Calculated properties

Formula	Symmetry	Case	Method	Remark	Result	observed
Mn-Al-Cd compound Mn2Al3Cd9	C2	-	DFT-r2SCAN	-	net moment 0.51 μB per atom	-
Y-Pt-Sn compound YPtSn	P-62m	-	DFT-r2SCAN	-	density of states within about 0.2 eV of the Fermi level 0.293 states/eV per atom	-
InHBr (001)	C2/m	13.4-Å-thick slab	DFT (LDA)	-	ionization potential 5.42 eV	-
Ag3PSe4	P-43n	molybdenum-on-phosphorus substitution (MoP), 1/4 substitution	LAK	doubtful: it includes the strain energy of another functional's geometry	substitution energy -0.14 eV	-
Sr-Zn-Ga compound Sr3Zn3Ga	P-1	(110) surface plane, 8.4-Å-thick slab	DFT-HSE06	-	density of states within about 0.2 eV of the Fermi level 0.569 states/eV per atom	-
SeS2	P1	indium-on-selenium substitution (InSe) (site 1 of 2), 1/12 substitution	HSE03	-	calculated widest gap near the Fermi level 0.864 eV; calculated gap between filled and empty levels 0.447 eV; largest spin moment on one atom 0.175 μB	-
Na2Li2HfO4 (sodium lithium hafnium oxide)	C2/m	(001) surface plane, 6.1-Å-thick slab	DFT-HSE06	-	electron affinity 0.94 eV	-
VCr2Mn3	P4/mmm	-	DFT-HSE06	-	density of states within about 0.2 eV of the Fermi level 0.875 states/eV per atom	-
Nb-W compound Nb4W3	Fmmm	-	DFT-r2SCAN	-	lattice constant a 4.562 Å; lattice constant b 4.561 Å; lattice constant c 22.84 Å; density 12.90 g/cm³; mean distance to the nearest neighbour 2.783 Å; mean distance from Nb to its 14 nearest neighbours 2.999 Å	-
Sr4SSe3	P2/c	-	r2SCAN+D3(BJ)-ATM+SOC	-	hole mass (harmonic mean over directions) 0.480 m_e	-
huanzalaite (MgWO4)	-	-	DD-RSH-CAM	-	calculated widest gap near the Fermi level 6.256 eV; calculated gap between filled and empty levels 6.256 eV	band gap = 4.06 eV (wolframite, direct, optical absorption)
TaNb2WS8 (tantalum niobium tungsten sulfide)	Pmm2	-	rVV10	-	density of states within about 0.4 eV of the Fermi level 0.571 states/eV per atom	-
Ca-Y-Pd compound CaYPd6	P4/mmm	neutral calcium monovacancy (VCa), supercell size: 32 atoms, reference: pure elements	r2SCAN+SOC	doubtful: it includes the strain energy of another functional's geometry	defect formation energy 3.79 eV	-
Pd4As (palladium arsenide)	P-421c	-	DFT-PBEsol	-	density of states within about 0.2 eV of the Fermi level 0.579 states/eV per atom	-
Au-In-Sn compound Au4In5Sn3	Cm	-	DFT-r2SCAN	-	lattice constant a 8.095 Å; lattice constant b 4.683 Å; lattice constant c 15.58 Å	-
Al4P2AsSb	I-4	neutral aluminum antisite on the arsenic site (AlAs), 40 atoms per supercell	PBEsol0	-	calculated gap between filled and empty levels 1.216 eV	-
In3BiTe4 (indium bismuth telluride)	I4/mmm	-	DFT-PBEsol	-	volume 30.6 Å³ per atom	-
LaPtAs	P63/mmc	Al substituting for As, 1 in 12	DFT-PBEsol	-	density of states within about 0.4 eV of the Fermi level 0.353 states/eV per atom	-
HfZrCl4Br4	P2	-	r2SCAN+D3(BJ)	-	shear modulus (Hill average) 5.76 GPa; Young's modulus (Hill average) 14.93 GPa; energy of mixing from HfCl2Br2 and ZrCl2Br2 in the P2/c structure -0.173 meV/atom; Poisson's ratio (Hill average) 0.297	-
Sn5Ge4Si3	P3m1	Bi substituting for Si (next to 3 Ge and 1 Sn), 1 in 9	r2SCAN+rVV10	doubtful: the moment doesn't fit the electron count, so bands are partly filled on this k-mesh	calculated gap between filled and empty levels 0.000 eV	-
BaAu2GeSn	P4/nmm	neutral Ba interstitial, 30-atom cell, from the pure elements	DFT-PBEsol	-	defect formation energy 2.18 eV	-
LaRhSi2	P21/m	(100) surface, 8.8 Å film	DFT-HSE06	-	calculated band gap 0.00 eV	bulk LaRhSi2 (oC16 (CeNiSi2 type), Cmcm): band gap = 0 eV (a metal, no gap)
Rb3NiO2	P41212	neutral Rb vacancy (4-fold site), 24-atom cell	DFT-HSE06	-	calculated gap between filled and empty levels 0.536 eV; net spin moment of the cell 5 μB; largest spin moment on one atom 1.449 μB	-
Ca-Au-Cu compound Ca2Au2Cu	Immm	(100) surface plane, 8.4-Å-thick slab	AM05	doubtful	density of states within about 0.2 eV of the Fermi level 0.512 states/eV per atom	-
Sr-Mg-Pt-Ga compound SrMgPtGa2	C2	calcium-on-strontium substitution (CaSr), 1/5 substitution	r2SCAN+D3(BJ)-ATM+SOC	-	density of states within about 0.4 eV of the Fermi level 0.466 states/eV per atom	-
Sc4Pd2AuIn	R-3m	(11-20) surface, 9.5 Å film	DFT-HSE06	-	work function 3.64 eV	-
cubic La2O3	Ia-3	molybdenum-on-lanthanum substitution (MoLa) (site 1 of 2), 1/16 substitution	HISS	doubtful	calculated widest gap near the Fermi level 3.092 eV	La2O3 (C-form, Ia-3): optical gap = 5.6 eV (film, onset of strong absorption, UV absorption edge)
La2Pd6Zn	P-3m1	(10-10) surface, 9.9 Å film	DFT-r2SCAN	-	surface energy 1.39 J/m²	-
FrTl2Cl3	I4/mmm	neutral Fr vacancy, 30-atom cell, from the pure elements	SOGGA	-	defect formation energy 4.04 eV	-
Nb2WSi2 (niobium tungsten silicide)	P4/mbm	-	rVV10	doubtful: it includes the strain energy of another functional's geometry	energy of formation -0.39 eV per atom	-
RbCl2F	P4/mmm	neutral fluorine monovacancy (VF), 32 atoms per supercell	DFT-HSE06	-	largest shift of a host atom 0.728 Å	-
SnGe2 (tin germanide)	I41/amd	aluminum-on-tin substitution (AlSn), 1/10 substitution	DFT-r2SCAN	-	lattice constant a 4.199 Å; lattice constant c 17.99 Å; mean distance from the doped site to its 4 nearest neighbours 2.490 Å; change in volume per atom -1.408 %	-